First-principles data

Calculations on Ir_Rh in intermetallic RhCo2Ni3Al6 (space group P4mm, #99) (substituted fraction x = 1/4) with r2SCAN yield a density of states within about 0.4 eV of the Fermi level of 0.393 states/eV per atom, a spin polarisation near the Fermi level of 6.56 % and a largest spin moment on one atom of 0.713 μB. Calculations on the (0001) face of intermetallic CoAl3 (space group P6_3/mmc, #194) (7.5 Å thick) with rVV10 yield a work function of 3.7 eV. With PBEsol, we obtain for the (110) face of HfZr4N (hafnium zirconium nitride) (space group P-1, #2) (11.1 Å thick) a surface energy of 2.0 J/m². Calculations on La_i^× in La3W2N6 (lanthanum tungsten nitride) (space group I4/mmm, #139) (33-site supercell) with r2SCAN yield a density of states within about 0.4 eV of the Fermi level of 0.313 states/eV per atom. With r2SCAN, we obtain for TaRu2Ge (space group I4/mmm) a volume of 15 Å³ per atom. Calculations on a neutral Sc-on-In antisite (10-fold site) in Sc3Co2In4 (space group P-6) (27-atom cell) with r2SCAN yield a density of states within about 0.4 eV of the Fermi level of 0.509 states/eV per atom, a spin polarisation near the Fermi level of -8.71 %, a net spin moment of the cell of 1.595 μB and a largest spin moment on one atom of 1.070 μB. Calculations on Cd substituting for Ga in SrPtGa (space group P63/mmc) (1 in 8) with r2SCAN yield a density of states within about 0.4 eV of the Fermi level of 0.529 states/eV per atom. With r2SCAN, we obtain for a neutral Al interstitial in SrCaAl4O8 (space group Imm2) (42-atom cell) a net spin moment of the cell of 1 μB and a largest spin moment on one atom of 0.072 μB. Calculations on Au_Mg^× in intermetallic Ca3Mg2Au3 (space group P6_3/mcm, #193) (32-site supercell) with r²SCAN-L yield a density of states within about 0.4 eV of the Fermi level of 0.527 states/eV per atom. With HSE06, we obtain for Zr_Ti in intermetallic Ti2In5 (space group P4/mbm, #127) (dopant: Zr, 25%) a density of states within about 0.4 eV of the Fermi level of 0.479 states/eV per atom. Calculations on Sn_Rh^× (site 2 of 2) in intermetallic Sc5Rh4Sn (space group P4/mmm, #123) (40 atoms per supercell, pure elements as reference) with r2SCAN yield a defect formation energy of 1.8 eV. Calculations on Zr_Nb (4-fold site) in Nb3S (niobium sulfide) (space group C2, #5) (substituted fraction x = 1/24) with r²SCAN+SOC (remark: doubtful: it includes the strain energy of another functional's geometry) yield a substitution energy of -0.5 eV.